When the monoclinic TaNb(100) surface (#11) (11.2 Å film) is calculated with PET-OMAD-S (machine-learned potential), the surface energy is 2.56 J/m2.

We ran r2SCAN+D3(BJ) on the tetragonal Sc₂S₂Se(100) surface (#119) (7.5 Å film) (remark: doubtful: it includes the strain energy of another functional's geometry) and found that its surface energy is 0.60 J/m2.

When the rhombohedral AlGaN₂(10-10) surface (#166) (3.4 Å film) is calculated with PBE, the surface energy is 1.86 J/m2.

We ran Stillinger-Weber (force field) on the cubic cadmium selenide(110) surface (#216) (8.8 Å film) and found that its surface energy is 0.78 J/m2.

We ran PBEsol on the (11-20) surface of AlBN2 (R3m) (5.7 Å film) and found that its surface energy is 0.97 J/m2.

We ran PBEsol on the (010) surface of Ge2BiSbTe5 (Cm) (6.0 Å film) and found that its surface energy is 0.15 J/m2.

When the orthorhombic Ga₅As₄Sb(010) surface (#44) (10.2 Å film) is calculated with PET-OMAD-S (machine-learned potential), the surface energy is 0.62 J/m2.

When the orthorhombic manganese phosphide(001) surface (#62) (8.8 Å film) is calculated with PBE, the surface energy is 1.94 J/m2.

When the tetragonal LaRhGe₃(100) surface (#107) (8.8 Å film) is calculated with PET-OMat-S (machine-learned potential), the surface energy is 0.89 J/m2.

When the orthorhombic W₃GeSi₅(010) surface (#42) (20.5 Å film) is calculated with optB88-vdW (remark: doubtful: it includes the strain energy of another functional's geometry), the surface energy is 2.43 J/m2.

When the hexagonal MgZnSe₂(10-10) surface (#186) (10.6 Å film) is calculated with SevenNet-l3i5 (machine-learned potential), the surface energy is 0.46 J/m2.

We ran SevenNet-l3i5 (machine-learned potential) on the monoclinic Ca₄CTeI₂(010) surface (#12) (8.3 Å film) and found that its surface energy is 0.38 J/m2.

We ran PET-OMAD-S (machine-learned potential) on the cubic vanadium(110) surface (#229) (8.4 Å film) and found that its surface energy is 2.44 J/m2. Measurements on V (bcc, Im-3m) find a mean surface energy of 2.5 J/m².

When the rhombohedral CdGa₄As₄Se(11-20) surface (#160) (4.1 Å film) is calculated with MACE-MPA-0 (machine-learned potential), the surface energy is 0.43 J/m2.

When the (11-20) surface of Al2NP (P3m1) (5.2 Å film) is calculated with PET-OMat-S (machine-learned potential), the surface energy is 0.68 J/m2.

When the (010) surface of SnSiO4 (Cmmm) (13.0 Å film) is calculated with PBE+D3(BJ) (remark: doubtful: it includes the strain energy of another functional's geometry), the surface energy is 1.48 J/m2.

We ran PBE on the fcc lanthanum(311) surface (#225) (10.8 Å film) (remark: doubtful: it includes the strain energy of another functional's geometry) and found that its surface energy is 0.83 J/m2.

We ran PBEsol on the monoclinic YSc₂In₂N₅(100) surface (#12) (9.5 Å film) (remark: doubtful: it includes the strain energy of another functional's geometry) and found that its surface energy is 2.19 J/m2.

When the δ′-dititanium nitride(001) surface (#141) (11.0 Å film) is calculated with PBEsol, the surface energy is 2.15 J/m2.

When the (10-10) surface of MgAg (R-3m) (6.1 Å film) is calculated with PBEsol, the surface energy is 0.93 J/m2.

We ran rVV10 on the (111) surface of fluorite-type CoSi2 (Fm-3m) (15.5 Å film) (remark: doubtful: it includes the strain energy of another functional's geometry) and found that its surface energy is 1.53 J/m2.

When the (001) surface of ZnBi (Pbca) (8.3 Å film) is calculated with r2SCAN+D3(BJ) (remark: doubtful: it includes the strain energy of another functional's geometry), the surface energy is 0.37 J/m2.

When the monoclinic Ti₂CoCu(010) surface (#11) (4.5 Å film) is calculated with EAM (force field), the surface energy is 1.78 J/m2.

We ran PBE on the tetragonal zirconium silicate(100) surface (#119) (5.6 Å film) and found that its surface energy is 0.60 J/m2.